Computed values

W [Im-3m], in uniaxial strain normal to (100), lateral lattice held
functional: RPBE
remark: past the first instability in r2SCAN
true stress at 18% tensile strain: 45.3 GPa
true stress at 21% tensile strain: 47.5 GPa
true stress at 24% tensile strain: 49.0 GPa
true stress at 27% tensile strain: 49.8 GPa
true stress at 30% tensile strain: 49.8 GPa
true stress at 33% tensile strain: 49.3 GPa

Si [Fd-3m], ordered alloy with Sn on 1 of 32 Si sites, neutral Si31Sn cell of symmetry I-43m, in tension along [111], other stresses relaxed
functional: r²SCAN
true stress at 15% tensile strain: 19.8 GPa
true stress at 17.5% tensile strain: 20.4 GPa
true stress at 20% tensile strain: 20.3 GPa
true stress at 22.5% tensile strain: 6.96 GPa

Rh [Fm-3m], in uniaxial strain normal to (100), lateral lattice held
functional: PBEsol
remark: past the first instability in r2SCAN
true stress at 12% tensile strain: 37.4 GPa
true stress at 15% tensile strain: 41.5 GPa
true stress at 18% tensile strain: 43.9 GPa
true stress at 21% tensile strain: 45.0 GPa
true stress at 24% tensile strain: 45.4 GPa
true stress at 27% tensile strain: 45.3 GPa

copper [Fm-3m, #225], tensile axis [100], superimposed isotropic tension held at 2 GPa, remaining stresses relaxed, with the hydrostatically expanded crystal as the stress and strain reference
functional: PBEsol
remark: past the first instability in r2SCAN
true stress at 12.5% tensile strain: 13.3 GPa
true stress at 15% tensile strain: 16.0 GPa
true stress at 17.5% tensile strain: 18.5 GPa
true stress at 20% tensile strain: 20.8 GPa
true stress at 22.5% tensile strain: 22.6 GPa
true stress at 25% tensile strain: 24.2 GPa

gallium arsenide [F-43m, #216], stretched along [110], otherwise unconstrained
functional: RPBE
true stress at 30% tensile strain: 10.8 GPa
true stress at 32.5% tensile strain: 10.6 GPa

Ge [Fd-3m], ordered alloy with Sn on 1 of 2 Ge sites, neutral GeSn cell of symmetry F-43m, in tension along [111], other stresses relaxed
functional: RPBE
true stress at 1% tensile strain: 0.75 GPa
true stress at 2.5% tensile strain: 1.89 GPa
true stress at 5% tensile strain: 3.70 GPa
true stress at 7.5% tensile strain: 5.27 GPa
true stress at 10% tensile strain: 6.56 GPa
true stress at 12.5% tensile strain: 7.45 GPa